First-principles data

| compound | symmetry | case | method | average DOS within approximately ±0.4 eV of the Fermi level [states/eV per atom] |
|---|---|---|---|---|
| Pt2Ti2S3Se5 | Pm | As dopant on a S site (site 3 of 3), 1 in 6 | r2SCAN+SOC | 0.328 |